Simulation summary

compound & method & remark & molybdenum-iodine distance in the activated complex (bond being broken) [Å] & ν$_{imag}$ of the transition state (magnitude, slab frozen) [cm-1] & transition-state net Bader charge of the adsorbate [e] & ΔE$_{ZPE}$‡ for the forward reaction [eV] \\
\hline
loss of one I atom from adsorbed MoOI$_2$ to the surface, forming MoOI* and I*, on Si-terminated Mo$_5$Si$_3$(110) & rev-vdW-DF2 & the barrier may be too low, as DFT didn't follow the whole path & 4.23 & 19 & -0.32 & -0.02 \\